Simulation summary

Na3SbSe3 (No. 198) / G₀W₀@r2SCAN, before the exciton / calculated E_g (G0W0, no excitonic correction) 3.29 eV
monoclinic aluminium niobate / G₀W₀@r2SCAN, before the exciton / calculated E_g (G0W0, no excitonic correction) 5.93 eV
SnGe4O9 (C2) / G₀W₀@r2SCAN, before the exciton / calculated E_g (G0W0, no excitonic correction) 5.72 eV
MoAs2O7 (P21/c) / G₀W₀@r2SCAN, before the exciton / calculated E_g (G0W0, no excitonic correction) 5.16 eV